1. CoScGe, film, in (10$\bar{1}$0) orientation,, with a thickness of about 11 Å, orientation given in the ordered crystal's own axes: LDA WF 3.51 eV
2. Hf3VAl2C2 (P3m1), (11-20) surface, 7.9 Å film: r2SCAN (remark: doubtful) WF 3.37 eV
3. Hf5C4N (C2/m), (100) surface, 18.7 Å film: HSE06 WF 4.09 eV
4. PtKF$_{6}$ (R$\bar{3}$m), (11$\bar{2}$0) slab, slab thickness = 3.8 Å: HSE06 WF 9.12 eV
5. Pt$_{2}$Fe$_{3}$, film, in (001) orientation,, approx. thickness: 9 Å, orientation: {100} (parent cubic basis), substitution: Co for outermost Fe: MVS WF 4.67 eV
6. NiPt$_{2}$Si$_{4}$ (R$\bar{3}$m), (10$\bar{1}$1) slab, slab thickness = 9.7 Å: HSE06 WF 4.85 eV
7. Hf2TaSSe5, neutral Hf vacancy (next to 2 S and 4 Se) in a sheet, 27-atom cell: r2SCAN+D3(BJ)+SOC (remark: doubtful) WF 5.95 eV
8. AuNiPd$_{2}$ (R$\bar{3}$m), (10$\bar{1}$0) slab, slab thickness = 4.8 Å: HISS WF 5.06 eV
9. Pb4S3Se (Pmmn), (100) surface, 10.5 Å film: PBEsol (remark: doubtful) WF 4.25 eV
10. AuCu4 (I4/mmm), (110) surface, 7.7 Å film: OFR2 WF 4.76 eV
11. InPt$_{3}$ (P6$_{3}$/mmc), (0001) slab, slab thickness = 4.6 Å: r2SCAN+rVV10 WF 5.08 eV
12. TaMo2S6 (Cm), sheet, 2 layers: r2SCAN+D3(BJ) WF 6.00 eV
13. Pt$_{3}$CoFe$_{2}$ (Cmmm), (010) slab, slab thickness = 17.0 Å: r2SCAN WF 4.87 eV
14. AuSb (Fm$\bar{3}$m), (110) slab, slab thickness = 4.0 Å: r2SCAN WF 4.35 eV
15. IrLaGe$_{2}$, film, in (001) orientation,, ≈9 Å thick, Ir → Ni substitution at the outermost Ir sites: r2SCAN WF 3.88 eV
16. PtZr$_{2}$Mg (P4mm), (110) slab, slab thickness = 7.0 Å: r2SCAN+SOC WF 3.83 eV